Computed values

According to PBEsol, NbSiC2 [P63mc] (pressure: 10 GPa) (remark: without LO-TO splitting) has a highest-frequency Γ mode without LO–TO splitting of 755 cm⁻¹. At the GW (G0W0 from PBE) level, PbNbAsO6 [P312] shows a theoretical E_gap of 2.8 eV. At the PBEsol level, La2CdSnO6 [P21/c] (strained +2.4% in shear between [100] and [010]) shows an energy relative to the unstrained structure of 1.320 meV per atom and a stress in shear of 1.262 GPa. At the PBE level, NaRb3H4 [Pmmm] (+1% uniaxial strain along [010], other dimensions held) shows an average nearest-neighbor distance ⟨dNN⟩ of 2.791 Å, a minimum first-shell distance around Rb of 2.806 Å and a maximum first-shell bond length around rubidium of 3.093 Å. According to PBE, SnGe2SiO8 [Pmmm] (+2% [010] uniaxial strain) has an a-axis length of 2.921 Å, a lattice constant b of 6.465 Å, a unit-cell parameter c of 6.477 Å, a density ρ of 5.703 g cm⁻³, an average nearest-neighbor distance ⟨dNN⟩ of 1.886 Å and a minimum first-shell distance around Si of 1.819 Å. According to PBE, GaNbC2 [R3m] has a lowest zone-centre optic mode frequency (negative when imaginary) of 130.0 cm⁻¹. According to rVV10, an isolated sheet of HfMoSe2Te2 has a density of states N(E) averaged over approximately EF ± 0.2 eV of 0.585 states/eV per atom. At the PBE level, ScGaO3 [R3c] shows a density ρ of 4.902 g cm⁻³, an average nearest-neighbor distance ⟨dNN⟩ of 1.980 Å, an a-axis length of 5.230 Å, a unit-cell parameter c of 13.96 Å and an avg. NN distance at the Ga site (6 neighbors) of 2.053 Å. According to MACE-MPA-0 (machine-learned potential), Mo2RhNiAl4 [R-3m] has an isotropic shear modulus μ (Hill approximation) of 52.76 GPa, a polycrystalline Young's modulus (Hill) of 143.9 GPa, an elastic modulus C11 of 268.9 GPa, an elastic modulus C12 of 137.6 GPa, an elastic modulus C13 of 116.3 GPa and an elastic modulus C33 of 307.3 GPa. At the PW91 level, MnCo3PbGa3 [R3] (-2% isotropic strain within the (0001) plane) shows a net magnetic moment μ of 0.6 Bohr magnetons per atom. At the PBE level, InGaPAs [R3m] (+0.75% uniaxial strain along [11-20]) (remark: doubtful: the gap is so narrow that the bands may be crossed or inverted) shows a theoretical smallest valence-to-conduction band gap at the same k-point of 0.125 eV. At the PBEsol level, ordered ZnTe0.75S0.25 [Cm] (+3% [010] uniaxial strain) shows a V/N of 26 Å^3/atom.